MgSnO3 (Cmcm) was studied in HSE06, where its computed band gap equals 3.77 eV. In experiments on MgSnO3 (phase not stated), the optical gap is 3.38 eV (film, direct allowed, spray-deposited from 1:1 Mg:Sn solution, annealed at 500 C, Tauc plot).
Within HSE06, TaSm3O7 (Cmcm, #63) is found to have a density of 8.05 g/cm³ and an energy above competing phases of -23 meV/atom.
Within r²SCAN, the (001) surface of TiGeSb (P4/nmm) (remark: on (001), next to Sb) is found to have a barrier to splitting adsorbed H2O in r2SCAN of 1.06 eV, a barrier to splitting gaseous H2O in r2SCAN of 0.92 eV, an energy of H2O's fragments side by side in r2SCAN of 0.19 eV and a transition-state energy for splitting H2O in r2SCAN of 0.92 eV.
SnBeCu2Te4 (I-4, #82) was studied in HSE06, where its computed least direct gap equals 0.99 eV and its computed band gap with spin-orbit coupling equals 0.53 eV.